Computed values

Task: estimate the EAM (force field) result for Co2Pt2Ni3 [#160].
Answer: softest optical mode frequency at q = 0 (negative if unstable) 40.48 1/cm

Q: What does SOGGA give for K2PdH6 [#225]?
A: The softest optical mode frequency at q = 0 (negative if unstable) is 116.4 1/cm, the direction-averaged optical dielectric constant is 2.972, the directionally averaged long-wavelength refractive index is 1.724 and the birefringence (n_e − n_o) is 0.000.

Q: What does PET-OMat-S (machine-learned potential) give for W2TiSi2C5 [#156]?
A: The softest optical mode frequency at q = 0 (negative if unstable) is 42.45 1/cm.

Q: What does GGA-PBEsol give for La6In2N [#225]?
A: The softest optical mode frequency at q = 0 (negative if unstable) is 29.82 1/cm.

Task: estimate the GGA-PBEsol result for MnCoGa [#107].
Answer: softest optical mode frequency at q = 0 (negative if unstable) 203.3 1/cm

Task: estimate the SevenNet-l3i5 (machine-learned potential) result for V3NbRu2 [#123].
Answer: softest optical mode frequency at q = 0 (negative if unstable) 81.27 1/cm

Task: estimate the r²SCAN result for In2BAl5N8 [Cm].
Answer: softest optical mode frequency at q = 0 (negative if unstable) -348.4 1/cm, direction-averaged optical dielectric constant 5.039 and directionally averaged long-wavelength refractive index 2.245

Q: What does SevenNet-l3i5 (machine-learned potential) give for Zn2Al2N2SO [#6]?
A: The softest optical mode frequency at q = 0 (negative if unstable) is 80.43 1/cm.

Task: estimate the HSE06+D3(BJ) result for C12H16NiO2S8 [#2].
Answer: softest optical mode frequency at q = 0 (negative if unstable) 44.43 1/cm

Q: What does PET-OMAD-S (machine-learned potential) give for LaAu3As2 [#12]?
A: The softest optical mode frequency at q = 0 (negative if unstable) is 29.26 1/cm.

Q: What does GGA-PBEsol give for Cs2AgAuCl6 [I4/mmm] (+2.4% uniaxial strain along [001])?
A: The softest optical mode frequency at q = 0 (negative if unstable) is 33.67 1/cm.

Q: What does PET-MAD-S 1.6 (machine-learned potential) give for Ti7As [#139]?
A: The softest optical mode frequency at q = 0 (negative if unstable) is 122.5 1/cm.

Q: What does SevenNet-0 (machine-learned potential) give for Sr2Pd3CuBi4 [P-4m2]?
A: The softest optical mode frequency at q = 0 (negative if unstable) is -40.33 1/cm.

Task: estimate the MACE-MPA-0 (machine-learned potential) result for ScHf3C2O2 [#156].
Answer: softest optical mode frequency at q = 0 (negative if unstable) 33.60 1/cm

Q: What does GGA-PBEsol give for MgAg3 [#59]?
A: The softest optical mode frequency at q = 0 (negative if unstable) is 73.83 1/cm, the reflectance at 589 nm is 89.16 %, the extinction coefficient at 589 nm is 4.284 and the extinction coefficient at 193 nm is 1.331.

Q: What does PET-OMat-S+D3(BJ) (machine-learned potential) give for Na2H11PO8 [#31] (uniaxially strained by +3% along [100])?
A: The softest optical mode frequency at q = 0 (negative if unstable) is 71.45 1/cm.

Task: estimate the PET-MAD-S 1.6+D3(BJ) (machine-learned potential) result for CsKLiSb [#11].
Answer: softest optical mode frequency at q = 0 (negative if unstable) 44.31 1/cm

Q: What does MACE-MPA-0 (machine-learned potential) give for Mg2Zn3SSe4 [#160]?
A: The softest optical mode frequency at q = 0 (negative if unstable) is 31.90 1/cm.

Q: What does PET-OMat-S (machine-learned potential) give for Cu6AlGe [#123]?
A: The softest optical mode frequency at q = 0 (negative if unstable) is 103.6 1/cm.

Task: estimate the PET-OMat-S (machine-learned potential) result for Heusler VFe2Al ((001) in-plane biaxial strain of +1%).
Answer: softest optical mode frequency at q = 0 (negative if unstable) 224.8 1/cm

Q: What does SevenNet-0 (machine-learned potential) give for Lu4CSe3 [#65]?
A: The softest optical mode frequency at q = 0 (negative if unstable) is 59.63 1/cm.

Q: What does PET-OMAD-S (machine-learned potential) give for Mg3ZnPb2S4Se2 [P1]?
A: The softest optical mode frequency at q = 0 (negative if unstable) is 42.27 1/cm.

Task: estimate the PET-OMat-S (machine-learned potential) result for MgBeSi2P4 [#82].
Answer: softest optical mode frequency at q = 0 (negative if unstable) 140.8 1/cm

Q: What does DFT-LDA give for MoCo4Pt [F-43m]?
A: The softest optical mode frequency at q = 0 (negative if unstable) is 70.08 1/cm.

Q: What does GGA-PBEsol give for K3Rb3H4Br2 [#5]?
A: The softest optical mode frequency at q = 0 (negative if unstable) is 18.17 1/cm, the direction-averaged optical dielectric constant is 2.772 and the directionally averaged long-wavelength refractive index is 1.665.

Task: estimate the MEAM (force field) result for MnFe2 [#63].
Answer: softest optical mode frequency at q = 0 (negative if unstable) 85.35 1/cm

Task: estimate the rVV10 result for C20H12F2N4O4 [#9].
Answer: softest optical mode frequency at q = 0 (negative if unstable) 25.02 1/cm

Task: estimate the MACE-MPA-0+D3(BJ) (machine-learned potential) result for Cs3ReO4 [#44].
Answer: softest optical mode frequency at q = 0 (negative if unstable) 15.35 1/cm

Q: What does SevenNet-l3i5 (machine-learned potential) give for NbMoSi3C5 [R3m]?
A: The softest optical mode frequency at q = 0 (negative if unstable) is 60.11 1/cm.

Q: What does r²SCAN give for CaLaAuCu [#216]?
A: The softest optical mode frequency at q = 0 (negative if unstable) is 47.84 1/cm.

Q: What does PET-OMat-S (machine-learned potential) give for MoCoSi [#129]?
A: The softest optical mode frequency at q = 0 (negative if unstable) is 156.1 1/cm.

Q: What does PET-MAD-S 1.6+D3(BJ) (machine-learned potential) give for LiClF6 [#148]?
A: The softest optical mode frequency at q = 0 (negative if unstable) is -105.4 1/cm.